formula; space group; method; shear modulus (VRH average) [GPa]; Young's modulus (Voigt–Reuss–Hill average) [GPa]; C11 [GPa]; C12 [GPa]; C13 [GPa]; C33 [GPa]
Ir3Co2; I4/mmm; PET-OMat-S (machine-learned potential); 163.9; 403.1; 494.3; 84.77; 172.5; 389.5
tetragonal Al6CoCuPt; #99; MACE-MPA-0 (machine-learned potential); 53.14; 139.0; 220.5; 45.64; 79.57; 242.3